According to LAK on r2SCAN geometries, an O atom (neighbours Zn at 1.90 Å (which has 4 O), In at 2.08 Å (4 O), In at 2.18 Å (5 O); 2.62 Å from the defect) at interstitial H (charge -1; as H on metal; nearest metals In at 1.9 Å, In at 2.1 Å, Ga at 3.1 Å, Ga at 3.1 Å and Zn at 3.4 Å) in low-density amorphous InGaZnO4 (5.24 g/cm³) (remark: such values missed their lab check; a learned potential made the glass; usually not the lowest form at this charge; the sign means little, as η is near 1) has a quadrupole coupling C_Q of ¹⁷O of -3.87 MHz and a field-gradient asymmetry η of 0.92. At the LAK on r2SCAN geometries level, an O atom (bonded to 1 In and 2 Ga; 1.92 Å from the defect) at interstitial H (charge -1; as a hydroxyl; nearest metals Ga at 2.5 Å, In at 2.6 Å, Ga at 2.6 Å, In at 2.8 Å and Ga at 2.9 Å) in amorphous In-Ga mixed oxide with a molar In-to-Ga ratio of 1:2 (remark: such values missed their lab check; a learned potential made the glass; metals trap two of the electrons, and in HSE06 such forms are almost never as stable as charge +1; includes a lasting rearrangement of the glass) shows a quadrupole coupling C_Q of ¹⁷O of 4.22 MHz. According to LAK on r2SCAN geometries, an O atom (bonded to 3 In and 1 Zn; 3.18 Å from the defect) at interstitial H (charge -1; as H on metal; nearest metals In at 1.8 Å, In at 2.0 Å, In at 2.8 Å, In at 3.0 Å and In at 3.4 Å) in non-crystalline In–Ga–Zn oxide with [In]:[Ga]:[Zn] = 3:1:2 (remark: such values missed their lab check; a learned potential made the glass; usually not the lowest form at this charge; includes a lasting rearrangement of the glass) has a quadrupole coupling C_Q of ¹⁷O of -3.35 MHz. According to r2SCAN meta-GGA, an O atom (bonded to 2 In and 1 Ga; to 3 In and 1 Ga without the defect; 3.80 Å from the defect) at an O vacancy holding one H (charge -1; as H on metal; the missing O was bonded to 3 In and 1 Ga; nearest metals In at 2.1 Å, Ga at 2.2 Å, In at 2.5 Å, In at 2.7 Å and In at 3.7 Å) in amorphous In-Ga mixed oxide with a molar In-to-Ga ratio of 3:1 (remark: such values missed their lab check; a learned potential made the glass; it may ionize in a larger cell; metals trap two of the electrons, and in HSE06 such forms are almost never as stable as charge +1) has a quadrupole coupling C_Q of ¹⁷O of -3.94 MHz and a field-gradient asymmetry η of 0.83.